Calculated properties

ωB97M-V/SMD//B3LYP-D4 predicts that aqueous scission of the Ge-Ge bond in Ge(OH)-Ge by HF2⁻ at the corner of a 10-atom germanium cage terminated with H, a cluster model of Ge (111) (3 further explicit waters, etchant at 1 mol/L, associative path) (remark: this method missed its lab check; in ωB97M-V/SMD it lies below a neighboring minimum, so is no barrier from that side) has a ΔG(TS3, 2 H transfers) vs. separated reactants at 25 °C of 124.6 kJ/mol and a Gibbs free energy of the fourth transition state (H transfer) relative to the separated reactants at 25 °C of 122.9 kJ/mol. LC-ωPBE-D3(BJ)/SMD//B3LYP-D4 gives the aqueous cleavage of the Si-Si bond of SiF3-SiF3 (a cluster model of silicon) by HF (3 further explicit waters, etchant at 1 mol/L, associative path) (remark: this method missed its lab check; in ωB97M-V/SMD it lies below a neighboring minimum, so is no barrier from that side) a Gibbs energy at 25 °C of the third activated complex (formation of the Si–O bond and transfer of hydrogen) taking the separated reactants as zero of 29.4 kJ/mol. ωB97M-V/SMD//B3LYP-D4 gives Si-H bond cleavage in Si(OSiH3)3-H (cluster model of Si native oxide) by aqueous OH⁻ (3 further explicit waters, etchant at 1 mol/L, associative path) (remark: this method missed its lab check; in ωB97M-V/SMD it lies below a neighboring minimum, so is no barrier from that side) a free energy of the third activated complex (H transfer) relative to the sum of the individual reactant free energies at 25 °C of 14.7 kJ/mol. r2SCAN-D4/SMD//B3LYP-D4 predicts that the aqueous oxidation of the Si-P bond of Si(OH)3-PH2 (a cluster model of phosphorus-doped silicon) by peracetic acid (3 further explicit waters, etchant at 1 mol/L, multistep oxidation) (remark: this method missed its lab check; in ωB97M-V/SMD it lies below a neighboring minimum, so is no barrier from that side) has a relative Gibbs energy of transition state 3 (Si-P cleavage and 4 H transfers, separated reactants = 0, 25 °C) of -308.1 kJ/mol. DLPNO-CCSD(T)/CBS//B3LYP-D4 plus ωB97M-V/SMD solvation gives the etch reaction of SiHF2-SiH3 with NH4⁺/F⁻ (silicon cluster model, Si-Si bond breaking, aqueous) (3 further explicit waters, etchant at 1 mol/L, its parts already together, associative path) (remark: this method missed its lab check; in ωB97M-V/SMD it lies below a neighboring minimum, so is no barrier from that side) a ΔG(TS3, 2 H transfers) vs. separated reactants at 25 °C of 42.6 kJ/mol. DLPNO-CCSD(T)/CBS//B3LYP-D4 plus ωB97M-V/SMD solvation predicts that the reaction Si(SiH3)F2-SiH3 + OH⁻ (Si-Si cleavage, aqueous, Si cluster model) (no further explicit waters, etchant at 1 mol/L, associative path) (remark: this method missed its lab check; in ωB97M-V/SMD it lies below a neighboring minimum, so is no barrier from that side; with so few waters the separated reactants lie too high, so the etchant seems too reactive) has a free energy of the third activated complex (H transfer) relative to the sum of the individual reactant free energies at 25 °C of -83.5 kJ/mol. PBE0-D3(BJ)/SMD//B3LYP-D4 gives the aqueous cleavage of the Ge-S bond of Ge(OH)3-SGeH3 (a cluster model of sulfur-passivated germanium) by HF (3 further explicit waters, etchant at 1 mol/L, associative path) (remark: this method missed its lab check; no saddle was found, so a constrained structure stands in for it) a TS3 free energy vs. free reactants (Ge-S bond rupture, 25 °C) of 66.0 kJ/mol. r2SCAN-D4/SMD//B3LYP-D4 predicts that the aqueous cleavage of the Si-Si bond of SiF-Si at a corner of a ten-atom cage cut from silicon and capped with H, as on a (111) face (a cluster model of silicon) by acid hydrolysis with H3O⁺ (3 further explicit waters, etchant at 1 mol/L, associative path) (remark: this method missed its lab check; in ωB97M-V/SMD it lies below a neighboring minimum, so is no barrier from that side; probably too high, as the hydronium must stay beside the bond) has a ΔG(TS3, 2 H transfers) vs. separated reactants at 25 °C of 149.7 kJ/mol.